Computed values

r2SCAN+rVV10 gives adsorption structure of Si$_2$Cl$_6$ on unterminated cubic TaN(100), distorted (molecular adsorption, coverage 0.65 nm⁻²) (remark: partly dissociated, with a bond stretched by over 18%; the thin slab distorts; the surface is metastable, as it has a lower form) a Q$_{Bader}$(adsorbate), net of -1.20 e and a ΔΦ of 0.87 eV.
r2SCAN+rVV10 predicts that SF$_6$ adsorbed on unsupported graphene (molecular adsorption, coverage 0.77 nm⁻²) has a Q$_{Bader}$(adsorbate), net of -0.02 e and a ΔΦ of -0.02 eV.
r2SCAN+rVV10 gives O3 adsorbed on hydroxylated bixbyite Y2O3(111), with 3.1 bridging OH per nm² (coverage 0.52 per nm², intact) (remark: the gap nearly closes, so it's sensitive to the cell and method) a Q$_{Bader}$(adsorbate), net of -0.89 e, an adsorption-induced vacuum level shift of 0.33 eV and an adsorbate spin magnetic moment from Hirshfeld partitioning (absolute value) of 0.94 μB.
rev-vdW-DF2 gives CH3C(CH)CH2 adsorbed on Al-terminated Al3Ta(110) an adsorbate net charge from Bader charge analysis of -1.55 e, a work-function difference between the surface with and without the adsorbate, one adsorbate per 1.4 nm² of -0.14 eV and a highest harmonic wavenumber of the adsorbate of 3023 cm-1.
rev-vdW-DF2 gives adsorbed BHN(CH$_3$)$_2$ on W(110) an adsorbate net charge from Bader charge analysis of -0.62 e, a work-function difference between the surface with and without the adsorbate, one adsorbate per 1.14 nm² of -0.78 eV and a highest harmonic wavenumber of the adsorbate of 3007 cm-1.
r2SCAN+rVV10 predicts that MeCHO adsorbed on Co(0001), with a full layer of H in fcc hollows (molecular adsorption, coverage 1.19 nm⁻²) (remark: at best metastable, as a reacted form is lower in r2SCAN+rVV10) has a Q$_{Bader}$(adsorbate), net of -0.02 e, a ΔΦ of -0.28 eV and an adsorbate spin magnetic moment from Hirshfeld partitioning (absolute value) of 0.00 μB.
r2SCAN+rVV10 predicts that Sn(NMe2)4 adsorbed on bare Mo(110) (molecular adsorption, coverage 0.89 nm⁻²) (remark: at best metastable, as a reacted form is lower in r2SCAN+rVV10) has a Q$_{Bader}$(adsorbate), net of -0.90 e and a ΔΦ of -1.02 eV.
rev-vdW-DF2 gives Rh(CH$_2$CHCH$_2$)$_2$* on Al/Rh-terminated RhAl(110) an adsorbate net charge from Bader charge analysis of -1.26 e, a work-function difference between the surface with and without the adsorbate, one adsorbate per 1.01 nm² of -0.93 eV and a highest harmonic wavenumber of the adsorbate of 3099 cm-1.
rev-vdW-DF2 gives NH2 adsorbed on Ir(111) precovered with 1.2 (MeCp) per nm² (1.61 nm² cell) an adsorbate net charge from Bader charge analysis of -0.23 e, a Δφ on adsorption of -0.30 eV and a highest harmonic wavenumber of the adsorbate of 3424 cm-1.
r2SCAN+rVV10 predicts that Co$_2$(CO)$_8$/Cu(111), clean surface (molecular adsorption, coverage 1.14 nm⁻²) (remark: at best metastable, as a reacted form is lower in r2SCAN+rVV10) has a Q$_{Bader}$(adsorbate), net of -0.85 e and a ΔΦ of 0.23 eV.
rev-vdW-DF2 gives SiCl adsorbed on Si-precovered Rh(211) with 23.4 Si atoms per nm² (slab area 1.07 × 10⁻¹⁴ cm² per cell) (remark: the surface itself rearranges; the layer rearranges into a lower form than its reference; an adsorbed state may be short-lived) an adsorbate net charge from Bader charge analysis of -0.01 e, a Δφ on adsorption of 0.17 eV and a highest harmonic wavenumber of the adsorbate of 515 cm-1.
rev-vdW-DF2 gives Mo(N(CH3)2)2(NH3) adsorbed on Mo/N-terminated β-Mo2N(001) an adsorbate net charge from Bader charge analysis of -0.26 e, a work-function difference between the surface with and without the adsorbate, one adsorbate per 1.08 nm² of -1.43 eV and a highest harmonic wavenumber of the adsorbate of 3434 cm-1.